DFT results

* orthorhombic InBF4 (Pnma, orthorhombic): DFT (r2SCAN) calculated least direct gap 4.69 eV
* monoclinic La5O2NS4 (C2/m, monoclinic): DFT (r2SCAN) calculated least direct gap 2.14 eV
* AsPO4 (Pnma): r²SCAN+rVV10 calculated least direct gap 5.48 eV
* monoclinic AlTlGeS3 (P21/m, monoclinic): DFT (r2SCAN) calculated least direct gap 1.18 eV, calculated band gap with spin-orbit coupling 0.71 eV
* triclinic WFeMn2O6 (P1, triclinic): r²SCAN+U calculated least direct gap 1.79 eV, calculated band gap with spin-orbit coupling 1.66 eV
* spinel MnFe2O4 (Fd-3m): r²SCAN+U calculated least direct gap 1.03 eV
* monoclinic C9H6CoN6O2 (C2/m, monoclinic): r²SCAN+rVV10 calculated least direct gap 1.51 eV
* Sc0.75Dy0.25AlO3 (Pnma, orthorhombic), random solid solution: hybrid DFT (HSE06) (remark: 4f levels left out) calculated least direct gap 6.77 eV, calculated gap bowing 1.67 eV
* monoclinic PtSeS (C2/m, monoclinic): r²SCAN+rVV10 calculated least direct gap 1.10 eV, calculated band gap with spin-orbit coupling 0.81 eV
* orthorhombic Zn3O9S2 (Cmcm, orthorhombic): DFT (r2SCAN) calculated least direct gap 4.18 eV
* monoclinic PdSe2Cl2 (C2/m, monoclinic): r²SCAN+rVV10 calculated least direct gap 0.46 eV
* MgZnSe2 (Pmn21): r²SCAN+rVV10 calculated least direct gap 2.50 eV